Computed values

bare NiSi(010), in the setting Pnma, whose b is the shortest axis, surface Si atom (bonded to 4 Ni and Si, and to C of the adsorbate; level with the adsorbate-free surface's top heavy atom; one of 3 alike) beside intact adsorbed benzene, coverage 0.89 per nm² by r2SCAN+rVV10 (remark: the thin slab distorts; the surface is metastable, as it has a lower form) => shortest Si–Ni bond length 2.25 angstrom, largest bonded Si–Ni distance 2.40 angstrom, r(Si-Si) 2.47 angstrom, d(Si–C_ads) 2.12 angstrom